Simulation summary

Calculations on a Ga atom (in a molecule with no bond to the surface; bonded to 3 C) of intact adsorbed GaEt3 on am-SiO2 with a surface OH concentration of 4.1 per nm² (θ = 0.69 nm⁻²) with HSE06 ΔSCF on r²SCAN+rVV10 geometries (remark: not checked against measurements; one small patch, and a learned potential made the glass; the surface is metastable, as it has a lower form) yield a core-level Ga 2p3/2 binding-energy shift (relative to Ga bonded to 3 C in gaseous GaEt3) of -1.45 eV. With r2SCAN meta-GGA, we obtain for the (212) twin boundary in monoclinic HfO2 (remark: not checked against measurements) a separation energy per unit area with respect to the crystal's relaxed free surfaces of 2.26 J/m² and an energy per unit area to cleave the defect-free crystal along the boundary planes of 3.81 J/m². Calculations on an O atom (bonded to 3 In and 1 Ga; 3.55 Å from the defect) at interstitial H (charge -1; as H on metal; nearest metals In at 1.7 Å, In at 2.1 Å, Zn at 2.9 Å, Ga at 3.0 Å and In at 3.1 Å) in a-In–Ga–Zn–O with cation ratio In:Ga:Zn = 4:2:3 with r2SCAN meta-GGA (remark: not checked against measurements; a learned potential made the glass; usually not the lowest form at this charge; without the cell's charged background, about 0.2 eV higher per unit of positive charge; with the core hole its sign may differ) yield a ΔEB(O 1s, initial state) with respect to the pristine-film O average of 0.35 eV and an O 1s binding energy shift in the initial-state approximation, relative to the same atom without the defect of -0.14 eV. Calculations on perovskite BaTiO3 with 1 Al and 1 Ta both substituting for Ti per 8 formula units (lowest in energy of the arrangements tried, relaxed to σij = 0, Cm space group) with r²SCAN+rVV10 (remark: not checked against measurements) yield an ECN of Ti of 5.4, a maximum titanium offset with respect to its site in the ideal structure of 0.17 angstrom, an average distance from Ta to its bonded neighbors of 1.996 angstrom, a shortest Ta–ligand distance of 1.984 angstrom, an ECN of Ta of 6 and a maximum tantalum offset with respect to its site in the ideal structure of 0.04 angstrom. Calculations on a C_i center in α-Al2O3 in R-3c (total magnetic moment 0 μB for q = +4 and 1 μB for q = +3, metastable configuration at q = +3) with HSE06 + one-dimensional multiphonon theory (remark: the same atoms are lower as another defect; an unsure charge correction; from an extrapolated curve; near or past the s-wave limit, so it only shows fast capture; such values missed their lab check badly, and real capture can be far faster) yield an electron capture cross-section σn at 300 K via direct multiphonon emission, defect charge q = +4 before capture of 1.5e-12 cm², an electron capture cross-section σn at 150 K via direct multiphonon emission, defect charge q = +4 before capture of 2.4e-12 cm², an electron capture cross-section σn at 450 K via direct multiphonon emission, defect charge q = +4 before capture of 1.2e-12 cm², an electron capture coefficient Cn at 300 K by direct multiphonon capture, initial charge state +4 of 2.7e-05 cm³/s and a local Arrhenius activation energy of the electron-capture cross-section σn at about 300 K, trap charge +4 before capture of -0.02 eV. With rev-vdW-DF2, we obtain for subsurface interstitial N under the Pt(111) surface (2.1 N atoms/nm², most stable site up to 2.15 Å deep) a height h of N above the top atoms of the bare surface of -0.26 angstrom, a N–Pt nearest-neighbour distance of 1.92 angstrom and a QTAIM charge of N of -0.64 e. With r2SCAN meta-GGA, we obtain for In2O3 (Ia-3) with F on 2.08% of the O sites (9.5×10²⁰ cm⁻³) (periodic array of neutral dopants, at the undoped r2SCAN lattice) (remark: the same calculation in HSE06 missed its lab check) a SOC-induced change in the optical effective mass (undoped host, rigid-band approximation, same electron concentration) of 0.0 %. With ωB97M-V//ωB97X-D3(BJ), we obtain for the gas-phase dissociative ionization e⁻ + SiMeBr3 → SiBr3 + CH3⁺ + 2 e⁻ (remark: not checked against measurements) a thermochemical threshold at 0 K of 13.64 eV. With r²SCAN with half a core hole, we obtain for an O atom (of a hydroxyl; neighbours Zn at 1.97 Å (which has 4 O), Zn at 2.05 Å (4 O), In at 2.23 Å (6 O); H at 0.988 Å; 0.99 Å from the defect) at interstitial H (charge +1; as a hydroxyl; nearest metals In at 2.3 Å, Zn at 2.4 Å, Zn at 2.4 Å, Ga at 2.7 Å and In at 2.8 Å) in melt-quenched amorphous InGaZnO4 (quench rate 3 K/ps) (remark: such values missed their lab check; a learned potential made the glass; includes a lasting rearrangement of the glass) an O K-edge NEXAFS onset shift referenced to the same atom without the defect of 2.33 eV and a centre-of-gravity shift of the O K-edge absorption spectrum with respect to the same atom in the defect-free cell of 1.40 eV. With harmonic transition-state theory on r²SCAN+rVV10//rev-vdW-DF2, we obtain for the reaction PhEt* → cyclo[C(CH2CH2)CHCHCHCHCH]* + H* on Ru(10-15) (PhEt: ethylbenzene) (remark: the same calculation in rev-vdW-DF2 missed its lab check on barriers) a 200 °C forward rate constant, log10(k/s⁻¹) of 9.2, a 300 °C forward rate constant, log10(k/s⁻¹) of 9.7, a 400 °C forward rate constant, log10(k/s⁻¹) of 10.1, a log10 of the reverse rate constant in s⁻¹ at 300 °C, per site at unit coverages of 5.9 and a log10 γ at 300 °C, γ = reaction probability per gas-surface collision of 0.0. With CCSD(T)//ωB97X-D3(BJ), we obtain for the gas-phase dissociative ionization e⁻ + AlMe3(OH2) → AlMe3 + H2O⁺ + 2 e⁻ (remark: not checked against measurements) a thermochemical threshold at 0 K of 13.20 eV. Calculations on the gas-phase reaction GeH3(OtBu) → GeH3 + OtBu with ωB97M(2)//PBE0-D3(BJ) (remark: not checked against measurements) yield a BDE_298 of 370.9 kJ mol⁻¹.